DFT-LDA predicts that ordered In₀.₁₂₅Ga₀.₆₂₅Al₀.₂₅P₀.₇₅Sb₀.₂₅ in Fmm2, no. 42 (remark: doubtful: it includes the strain energy of another functional's geometry) has an energy of mixing from Ga3AlP3Sb and In3AlP3Sb in the Pmm2 structure of -0.091 meV/atom.